Simulation summary

r2SCAN predicts that orthorhombic CaMnTiN₃ (Cmcm, no. 63) has a maximum magnetic moment on an individual atom of 2.10 Bohr magnetons, a saturation magnetization of 0.00 T, a spin polarization ratio at the Fermi energy (absolute value) of 0.00 % and an E(lowest non-FM order) − E(FM) of -185 meV per magnetic atom. r2SCAN+rVV10 predicts that wurtzite BeSe has a volume per atom of 17 Å3/atom. r2SCAN gives Mg5Ni3O8 (I4/mmm) a density ρ of 4.79 g/cm³, a ΔE vs. competing phases of 4 meV/atom and a cohesive energy (E_coh) of 5.14 eV per atom. r2SCAN gives CaIn2TiO6 (P42/mnm) a calculated VBM–CBM gap of 1.9 eV. r2SCAN+U+rVV10 predicts that monoclinic Fe₇O₇(OH)₅ (Cm, no. 8) has a calculated lowest direct bandgap of 1.38 eV. r2SCAN+DMFT at 600 K with a fixed double counting, paramagnetic gives tetragonal MoMnC (P4/mmm, no. 123) a DMFT-calculated electronic gap of the paramagnet of 0.0 eV, a DMFT instantaneous local magnetic moment of 2.86 Bohr magnetons and a long-time μ_loc (DMFT) of 2.24 Bohr magnetons. r2SCAN gives tetragonal La₅V₁₄Al₁₂ (P4̄m2, no. 115) a formation energy from the elements of -0.2 eV per atom. r2SCAN predicts that orthorhombic Ba₂Mg₃O₅ (Immm, no. 71) has a calculated VBM–CBM gap of 2.0 eV. derived from DFT (r2SCAN) predicts that Ba8In6O17 (C2/m) has a band gap of the r2SCAN starting point for G0W0 of 0.93 eV. r2SCAN+U gives BaMnCrO6 (P1) (remark: the magnetic order is undecided) a net magnetic moment μ of 0.2 μ_B/atom. r2SCAN predicts that Y2Cu2MgS5 (Cmcm) has a density ρ of 3.93 g/cm³, a ΔE vs. competing phases of 26 meV/atom and a cohesive energy (E_coh) of 4.84 eV per atom. r2SCAN+rVV10 gives orthorhombic Sr₂TaP₂ (Pnma, no. 62) a formation energy from the elements of -1.1 eV per atom. r2SCAN gives tetragonal Ga₂ZrO₃ (P4/nmm, no. 129) a net magnetic moment μ of 0.0 μ_B/atom. r2SCAN gives orthorhombic BaPdIn₄ (Cmcm, no. 63) a calculated VBM–CBM gap of 0.0 eV. r2SCAN predicts that tetragonal YCu₃Ge₂ (I4/mmm, no. 139) has a volume per atom of 16 Å3/atom. r2SCAN+U gives rhombohedral Mn₅O₈ (R3̄, no. 148) a density ρ of 4.83 g/cm³. In the lab, Mn5O8 (phase not stated) shows a density of 4.85 g/cm³ (293 K).